First-principles data

[r2SCAN] amorphous form of InGaZnO4, O atom (bonded to 2 In and 1 Zn; 3.69 Å from the defect) at an O vacancy (charge 0; the missing O was bonded to 1 In, 1 Ga and 1 Zn; nearest metals Ga at 1.7 Å, Zn at 1.8 Å, In at 2.4 Å, Zn at 3.2 Å and In at 3.4 Å) (remark: not checked against measurements; a learned potential made the glass; with the core hole its sign may differ): initial-state O 1s binding energy relative to the average for oxygen in the defect-free film = -0.45 eV, initial-state chemical shift of the O 1s XPS binding energy from the same atom's defect-free value = 0.07 eV